Computed values

Calculations on Ti2AlC (space group R-3m) (-1% biaxial strain in the (11-20) plane) with r2SCAN meta-GGA yield a volume of 13.7 Å³/atom.
Calculations on Pt2FeHf (space group No. 123) with HISS (remark: doubtful) yield a volume of 15.8 Å³/atom.
With HSE06 hybrid DFT, we obtain for KCd2BO3BrCl (space group R3) a volume of 25.8 Å³/atom.
Calculations on Rh6ZrSc (space group No. 123) with r2SCAN meta-GGA yield a volume of 15.0 Å³/atom.
With SCAN+rVV10, we obtain for CaGeTe2 (space group No. 6) a volume of 30.3 Å³/atom.
Calculations on Mo4W2TaAg (space group No. 123) with r2SCAN meta-GGA yield a volume of 16.1 Å³/atom.
With DFT (PBEsol), we obtain for ZnHg2Sn2S5 (space group No. 119) a volume of 26.2 Å³/atom.
With DFT-LDA, we obtain for SnCoCuAu (space group No. 156) (external pressure of 15 GPa) a volume of 14.7 Å³/atom.
Calculations on CdAt2 (space group R-3m) (at 1 GPa) with r²SCAN+D3(BJ) yield a volume of 37.3 Å³/atom.
Calculations on ScVN2 (space group R-3m) with HSE06 hybrid DFT yield a volume of 9.6 Å³/atom.
Calculations on Co3PtRu2Ta2 (space group No. 12) with DFT (PBEsol) yield a volume of 13.2 Å³/atom.
Calculations on CdMg2Se2Te (space group No. 36) ([100] axis strained uniaxially by -2%) with WC yield a volume of 29.1 Å³/atom.
Calculations on GaInNa2Se4 (space group No. 82) (external pressure of 1.5 GPa) with r2SCAN meta-GGA yield a volume of 26.7 Å³/atom.
Calculations on GaMo2C MAX phase with DFT (PBEsol) yield a volume of 13.0 Å³/atom.
With r²SCAN+D3(BJ), we obtain for GaBNP (space group P3m1) (at 6 GPa) a volume of 11.5 Å³/atom.
With r2SCAN meta-GGA, we obtain for CdBa2B2O6 (space group No. 12) ([010] axis strained uniaxially by +1%) a volume of 13.7 Å³/atom.